According to r²SCAN, tetragonal NbRh5Se (P4/mmm, no. 123) has a K_0 of 214 GPa.

At the r²SCAN+rVV10 level, tetragonal AgBe2AlTe4 (I-4, no. 82) shows a K_0 of 56 GPa.

According to r²SCAN+rVV10, hexagonal RbSc7Ta2B16O2 (P-6m2, no. 187) has a K_0 of 200 GPa.

At the PBEsol level, monoclinic BaZn(PO4)F (P21/c, no. 14) shows a K_0 of 57 GPa.

At the r²SCAN+U level, tetragonal AlVO4 (I-4, no. 82) shows a K_0 of 8 GPa.

At the r²SCAN level, cubic KBa12Sr3Ir8Ta8O48 (F-43m, no. 216) shows a K_0 of 191 GPa.

According to r²SCAN+rVV10, tetragonal ZnBeSe2 (I-42d, no. 122) has a K_0 of 74 GPa.

At the r²SCAN level, Sc2HfTiOs4 (I4/mmm) shows a K_0 of 214 GPa.